## gaseous Co(OAc)⁻, quartet, rearranged, anion of: (acetato)cobalt
ωB97X-D3(BJ) results
shortest Co-O distance: 2.003 Å

## gaseous CoO(OH)2⁻, quintet, anion of: dihydroxooxocobalt
ωB97X-D3(BJ) results
shortest Co-O distance (center to ligand): 1.663 Å
longest Co-O distance (center to ligand): 1.867 Å
smallest O-Co-O angle: 118 degrees
largest O-Co-O angle: 121 degrees

## gaseous Co(mmp)3, mmp: 1-methoxy-2-methyl-2-propoxo
PBE0-D3(BJ) results
remark: a ground state's spin is unsure
shortest Co-O distance (centre to ligand): 1.767 Å
longest Co-O distance (centre to ligand): 3.384 Å
intrinsic atomic orbital charge on the central Co: 1.60 e
Bader charge on the central Co: 1.68 e

## gaseous CoO2⁺, triplet, rearranged, cation of: cobalt dioxide
ωB97X-D3(BJ) results
remark: lacks the spin-orbit correction
shortest Co-O distance: 1.928 Å
O-Co-O angle: 39 degrees